First-principles data

Compound; Symmetry; Case; measured; Theory; Remark; Result
MnGa₄; Im-3m, no. 229; -; -; r2SCAN; -; V/N 17.3 Å^3/atom
ZrPd₂; Immm, no. 71; -; -; r2SCAN+rVV10; -; calculated band gap 0.00 eV
MgHgTe₂(10-14) surface; R3m, no. 160; -; -; r2SCAN; -; surface energy γ 0.31 J/m²
GeSi₇; P-43m, no. 215; temperature: 300, mass of: Ge, mass: 28.1; -; Boltzmann equation in the hybrid HSE06, with Ge's mass set to 28.1; -; "proportion of lattice thermal conductivity due to interband phonon tunnelling at room temperature (Boltzmann transport, HSE06, modified mass for one element) 1.00 %; four-phonon scattering fraction for heat-carrying phonons at room temperature (BTE, HSE06, one element's mass changed) 7.0 %; phonon mean free path at 50% cumulative lattice thermal conductivity at room temperature (BTE, HSE06, one element's mass changed) 609.5 nm; κ_L along a at room temperature (HSE06 BTE, one element's mass changed) 146.98 W/m-K; HSE06 phonon thermal conductivity in the b direction at room temperature from Boltzmann transport theory with one element's mass artificially altered 146.98 W/m-K; c-axis lattice thermal conductivity κ_l at room temperature from Boltzmann transport with the HSE06 hybrid functional and a modified mass for one element 146.98 W/m-K"
cadmium silicon phosphide chalcopyrite; -; temperature: 300, bands: hse06, carriers: holes, doping: 19; -; strained cells' stresses (r2SCAN); -; longitudinal elastic stiffness given to AMSET 141 GPa
In2SeS2; I41md; -; -; HSE06 with spin-orbit coupling; -; "DOS effective mass of electrons in the n region 0.29 m_e; calculated excess of the smallest direct bandgap over the fundamental bandgap 0.00 eV"
silver plumbite (Ag₂PbO₂); C2/c, no. 15; -; -; r2SCAN; -; ΔH_f -0.63 eV atom⁻¹
AgAlGeSe₄; I-4, no. 82; -; -; r2SCAN; -; "modulus of rigidity 19 GPa; tensile modulus 47 GPa"
ThSc₄(120) surface; Cmmm, no. 65; -; -; r2SCAN; -; surface energy γ 1.37 J/m²
Hg₂ReO₅; P-1, no. 2; -; -; G0W0 with spin-orbit coupling; -; calculated band gap 2.92 eV
ZrNi₄Pt; F-43m, no. 216; -; -; Meep, on r2SCAN; -; "polarization extinction ratio (PER) of the wire grid at 365 nm 34.9 dB; WGP transmission T (λ = 365 nm) 66 %"
CaZnSi; P6₃/mmc, no. 194; -; -; r2SCAN; -; ΔH_f -0.53 eV atom⁻¹
PbSc₄Se₃; I4/mmm, no. 139; -; -; r2SCAN; -; bulk elastic modulus 79 GPa
K₃Y(BO₃)₂; Pnnm, no. 58; -; -; r2SCAN; -; net magnetization 0.00 μB per atom
K₂ThMo₃O₁₂; C2/c, no. 15; -; density = 4.75 g/cm³ (monoclinically distorted scheelite, experimental); r2SCAN; -; "calculated density 4.72 g/cm^3; energy above the convex hull of competing phases -4 meV per atom; cohesion energy 5.82 eV atom⁻¹"
Heusler Ni2MnGe; Fm-3m; (211) surface; -; r2SCAN; -; surface energy γ 1.64 J/m²
BiGa2S4; P4/nnc; -; -; r2SCANh; -; "calculated smallest direct band-gap energy E_g,dir 3.53 eV; calculated band gap including spin-orbit coupling 2.51 eV; calculated density 4.55 g/cm^3; energy above the convex hull of competing phases -33 meV per atom"
La₂Ni₃ZnSi₄; P-4m2, no. 115; -; -; r2SCAN; -; "principal plasma energy ratio ħω_p,mid/ħω_p,max 0.87; solar absorptance of a flat surface 47 %; light transmittance τ_v of a layer of thickness 10 nm under daylight illumination 32 %; plasmonic quality factor −ε_1/ε_2 at 633 nm 0.00; reflectance at 633 nm 45 %; 633 nm reflectivity contrast between light polarizations 2 points"
Ba₂ZnO₂Cl₂; C2/m, no. 12; -; -; HSEsol, of the electrons alone, at long wavelengths; -; "optical birefringence 0.027; optical refractive index 1.807"
strontium metatantalate (SrTa₂O₆); C2/c, no. 15; -; -; r2SCAN; -; r2SCAN high-frequency relative permittivity 4.36
SrZnSb₂; Pnma, no. 62; -; -; Meep, on r2SCAN+rVV10; -; "polarization extinction ratio (PER) of the wire grid at 365 nm 36.1 dB; WGP transmission T (λ = 365 nm) 64 %"
Sr₃InP₃; Pnma, no. 62; -; -; HSE06; -; calculated band gap 1.48 eV
MnSn(PO4)2; P21/m; -; -; r2SCAN+U; -; net magnetization 0.00 μB per atom
Y₃Sb₂Te(110) surface; I4/mmm, no. 139; -; -; r2SCAN; -; work function φ 3.30 eV
Pm₆ZnS₄; Cmcm, no. 63; -; -; r2SCAN+rVV10; -; ΔH_f -1.79 eV atom⁻¹
BaCu(AsO4)F; P212121; -; -; r2SCAN+U; -; "calculated density 5.38 g/cm^3; energy above the convex hull of competing phases -13 meV per atom"
hexagonal Y2O2S; P-3m1; -; -; r2SCAN0; -; ΔH_f -3.59 eV atom⁻¹
spinel magnesium ferrite; -; -; -; r2SCAN+U; without scattering by spins; "lattice thermal conductivity along the a axis at room temperature from the Boltzmann transport equation with r2SCAN+U 21.69 W/m-K; lattice contribution to the thermal conductivity along b at room temperature (Peierls–Boltzmann equation, r2SCAN with a Hubbard U correction) 21.69 W/m-K; c-axis lattice thermal conductivity at room temperature from the Boltzmann transport equation with r2SCAN+U 21.69 W/m-K; lattice thermal conductivity along the most conductive direction at room temperature (BTE, r2SCAN+U) 21.69 W/m-K; average lattice thermal conductivity of the isotopically pure crystal at room temperature (BTE, r2SCAN+U) 21.82 W/m-K"
ZrTeSe; P3m1, no. 156; -; -; HSE06; -; calculated band gap 0.28 eV
Nb2V2C3; C2/m; -; -; r2SCAN; -; "width of the photon-energy range with indefinite permittivity 0.00 eV; chroma √(a*² + b*²) 4; L* 77; a* 3; b* 2.6; smallest eigenvalue of the plasma frequency tensor 3.62 eV"
HfAl4C4; P-3m1; -; -; HSE06 with spin-orbit coupling; -; "E_inv (HSE06, negative for inverted bands) 0.56 eV; HSE06+SOC band gap 0.00 eV; topologically nontrivial band gap calculated with HSE06 0.00 eV"
Mg2CdSeS2; Cmc21; -; -; r2SCAN+rVV10; -; bulk elastic modulus 58 GPa